* monoclinic (P21/c) Hf0.5Zr0.5O2 with Si on 3.12% of the cation sites and Ce on 3.12% of the cation sites, stress-free, one quasi-random Hf15Zr15SiCeO64 cell: r²SCAN+rVV10 Born effective charge Z* of Si (average) 3.89 e, Born effective charge Z* of Hf (average) 5.18 e, Born effective charge Z* of Zr (average) 5.25 e, Born effective charge Z* of Ce (average) 5.43 e, Born effective charge Z* of O (average) -2.59 e